First-principles data

monoclinic USeO5 (space group P21/m), nanosheet, 2 layers by HSE06+D3(BJ) -> theoretical minimum vertical band gap 4.210 eV
orthorhombic MgGaNO (space group Pca21), (100) surface, 11.2 Å film by LDA -> theoretical minimum vertical band gap 1.725 eV
monoclinic ordered Sr0.2Ca0.8S (space group C2/m) by PBEsol -> theoretical minimum vertical band gap 2.765 eV
monoclinic Ba2Ti3Se8 (space group C2/m) by HSE06 -> theoretical minimum vertical band gap 1.204 eV
tetragonal SrScIn (space group P4/nmm), (100) surface, 12.3 Å film by r²SCAN+SOC (remark: doubtful: the gap is so narrow that the bands may be crossed or inverted) -> theoretical minimum vertical band gap 0.211 eV
Y2CN2O2 (space group P-3m1), (11-20) surface, 7.4 Å film by HSE06 -> theoretical minimum vertical band gap 4.112 eV
orthorhombic IrPTe (space group Pca21), (010) surface, 18.2 Å film by HSE06 -> theoretical minimum vertical band gap 1.414 eV
rhombohedral ordered BaS0.25Se0.75 (space group R-3m) by HSE06 -> theoretical minimum vertical band gap 3.077 eV
BiRhBr6 (space group C2), sheet, 3 layers by HISS -> theoretical minimum vertical band gap 3.144 eV, harmonic average of the effective mass of holes over crystal directions 5.036 mₑ
monoclinic WMoS2Te2 (space group P2/m), nanosheet, 2 layers by GW (G0W0@r²SCAN) -> theoretical minimum vertical band gap 1.902 eV
monoclinic AgIBr2 (space group C2/m), (100) surface, 11.0 Å film by HSE06 -> theoretical minimum vertical band gap 1.561 eV
ScTlGeCl6 (space group P312), (11-20) surface, 10.0 Å film by HSE06 -> theoretical minimum vertical band gap 4.385 eV
KRhTe2 (space group P-3m1), (10-10) surface, 17.7 Å film by HSE03+SOC -> theoretical minimum vertical band gap 0.848 eV
cubic Ra2PbTeO6 (space group Fm-3m) by HISS -> theoretical minimum vertical band gap 4.661 eV, harmonic average of the effective mass of holes over crystal directions 0.540 mₑ
CuPt-ordered In0.5Ga0.5Sb, (11-20) surface, 4.5 Å film by PBEsol -> theoretical minimum vertical band gap 1.267 eV; vs measured: bulk In0.5Ga0.5Sb (alloy, F-43m): band gap = 0.34 eV
trigonal SrRh2O6 (space group P-31m), (11-20) surface, 5.2 Å film by HSE06 -> theoretical minimum vertical band gap 2.029 eV, maximum atom-resolved spin moment 0.000 μB
tetragonal Mg2ZnN2 (space group I4/mmm), (110) surface, 13.3 Å film by HSE06 -> theoretical minimum vertical band gap 1.841 eV
TeAsCl (space group P63mc), sheet, 2 layers by LDA -> theoretical minimum vertical band gap 0.748 eV
orthorhombic lanthanum yttrium oxide (space group Pnma), (001) surface, 5.8 Å film by HISS -> theoretical minimum vertical band gap 5.055 eV
HgZnS2 (space group Pmc21) by GW (G0W0@PBE) -> theoretical minimum vertical band gap 1.343 eV
KScSe2 (space group P-3m1), (10-10) surface, 13.6 Å film by N12-SX -> theoretical minimum vertical band gap 2.653 eV
monoclinic K2PbSeTe (space group P21/m), (010) surface, 9.0 Å film by HSEsol -> theoretical minimum vertical band gap 2.372 eV
monoclinic TiGeTe6 (space group C2/m), nanosheet, 2 layers by r²SCAN+rVV10 -> theoretical minimum vertical band gap 0.508 eV
triclinic Te2O3F2 (space group P-1) by r²SCAN+D3(BJ) -> theoretical minimum vertical band gap 4.005 eV